wurtzite GaN [P63mc], Be on Ga's site next to Mn on Ga's site, charge -1, spin 2, about Cs symmetry, nucleus: Ga with 4 N at 1.93 to 1.97 Å, 3.13 Å from the atom with the most spin, mean of 2 alike by HSE06 (remark: the isotropic part lacks core polarization) -> Fermi contact term for ⁶⁹Ga 15.9 MHz, ⁶⁹Ga anisotropic hyperfine parameter b (A∥ = a + 2b) 1.02 MHz